First-principles data

clean monoclinic HfO$_2$($\bar{1}$11) slab, F atom (in F3S; bonded to S, and to Hf of the surface; F-S 1.86 Å, F-surface Hf 2.26 Å) of reacted SF4 (split into F3S (on Hf and O) and F (on Hf)), coverage 0.76 per nm² by PBEsol ΔSCF on r2SCAN+rVV10 geometries (remark: its lab check passed, but had no case like this; other products may be lower) → core-level F 1s binding energy (from the vacuum level of the adsorbate-free surface, calibrated to one measured line) 690.65 eV